First-principles data

[r²SCAN] Ti4Ir7Sn6 (Im-3m, #229): magnetic moment = 0.06 μB per atom
[r²SCAN+U] Fe2GeO5 (P-1, #2): magnetic moment = 0.00 μB per atom
[r²SCAN] hexagonal MnNiGe (P6_3/mmc, #194): magnetic moment = 0.00 μB per atom
[r²SCAN+U] mikasaite (Fe2(SO4)3): magnetic moment = 0.00 μB per atom
[r²SCAN] V5S4 (I4/m, #87): magnetic moment = 0.00 μB per atom
[r²SCAN+U] Sr10MnRu4O20 (I4/mmm, #139): magnetic moment = 0.02 μB per atom
[r²SCAN] Ni5RhZn4 (P4/mmm, #123): magnetic moment = 0.19 μB per atom
[r²SCAN+U] Y2CoCrO6 (P2_1/c, #14): magnetic moment = 0.30 μB per atom
[r²SCAN] V3WCr4 (P4/mmm, #123): magnetic moment = 0.00 μB per atom
[r²SCAN] Zr2FeRu (P4/mmm, #123): magnetic moment = 0.00 μB per atom
[r²SCAN] La2CoGa7 (P-4m2, #115): magnetic moment = 0.00 μB per atom
[r²SCAN+rVV10] FeMoTe2 (P3m1, #156): magnetic moment = 0.00 μB per atom